Within HSE06, the (100) surface of Sr2PbGe2 [Cmmm] (8.1 Å film) (remark: doubtful: it includes the strain energy of another functional's geometry) is found to have a surface energy per unit area of 0.76 J m-2.
Within PBEsol, a (100) slab of orthorhombic As2 In3 P1 [Imm2] (4.3 Å film) is found to have an ionization potential of 5.20 eV.
Within HISS, the (001) surface of Na2Li2IrO4 [C2/m] (12.0 Å film) is found to have a net magnetic moment μ of 0.11 μB/atom.
monoclinic Ba8 Pd2 Pt3 [C2/m] was studied in HSE06 (remark: doubtful: it includes the strain energy of another functional's geometry), where its formation energy from the elements equals -0.66 eV per atom.
Within PBEsol, the (10-10) surface of LaIrSn [P-62m] (12.9 Å film) is found to have a surface energy per unit area of 1.24 J m-2.
Within HISS+SOC, a (010) slab of monoclinic Al2 As4 Ga3 P1 [Cm] (8.0 Å film) is found to have an electron affinity of 3.92 eV.
Within r2SCAN+SOC, monoclinic Nb1 Pt2 Si6 W2 [Cm] is found to have a V/N of 14.5 Å3/atom.
Within PBEsol, a neutral hafnium-site vacancy in tetragonal Hf4 Mn1 [I4/m] (25-atom cell) is found to have a mean density of states in a window of roughly ±0.4 eV centred on E_F of 0.994 states/eV per atom.
Within PBEsol, a (100) slab of tetragonal Pt2 Sc1 Zn1 [I4̄m2] (3.8 Å film) is found to have a calculated electronic band gap of 0.00 eV.
Within r2SCAN+D3(BJ), a neutral tungsten-site vacancy in orthorhombic Mo1 S3 Se1 W1 [Imm2] (24-atom cell, from the pure elements) is found to have a defect formation enthalpy ΔH_f of 5.37 eV.
Within HISS, a (110) slab of tetragonal Pt4 Ru5 [I4/mmm] (11.5 Å film) is found to have a WF of 5.04 eV.
Within r2SCAN, hexagonal Au1 Ca6 Sb2 [P6̄2m] is found to have a V/N of 30.4 Å3/atom.